DFT results

r2SCAN+U run on rhombohedral Ba2ScWO6 (barium scandium tungsten oxide) (space group R-3m, #166) finished: ΔE_hull = 14 meV per atom, mass density = 7.22 g/cm^3
r²SCAN run on Cu6SnO8 (space group Fm-3m) finished: ΔE_hull = 51 meV per atom, E_coh per atom = 4.23 eV atom⁻¹, mass density = 5.46 g/cm^3, ΔEf with SOC = -0.938 eV atom⁻¹
r2SCAN+rVV10 run on monoclinic Mg2CdTe3 (magnesium cadmium telluride) (space group Cc, #9) finished: ΔE_hull = 2 meV per atom, E_coh per atom = 2.94 eV atom⁻¹, mass density = 4.46 g/cm^3, ΔEf with SOC = -0.847 eV atom⁻¹
r²SCAN run on triclinic ZnGa2Se3S (space group P1, #1) finished: ΔE_hull = 4 meV per atom, E_coh per atom = 3.32 eV atom⁻¹, mass density = 4.81 g/cm^3